formula & case & functional & remark & result \\
\hline
phosphosilicate glass (P/Si molar ratio 0.125, simulated as Si$_{32}$P$_4$O$_{74}$) & reaction P-O + H2 → P-H + H-O of one molecule with one P-O bond, lowest value found among bonds of this type & rev-vdW-DF2 on r2SCAN+rVV10 geometries & barely checked against measurements; the glass is a bond-switching model; probably about 0.2 eV too low, to judge by coupled cluster on molecules; a higher saddle may lie on the way; the H passes by way of another atom & barrier height ΔE‡ relative to the infinitely separated molecule and glass 2.03 eV \\
a free-standing (-101) film of 8 cation layers cut from monoclinic (P21/c) ZrO2 & with 2 × (O replaced by 2 F) on each face per 35 Å² cell & one-shot HSE06 on r2SCAN+rVV10 orbitals and geometries & this method missed its lab check; the k-mesh can miss a band edge & ionisation energy from the bulk band edge (mean of both faces) 9.29 eV \\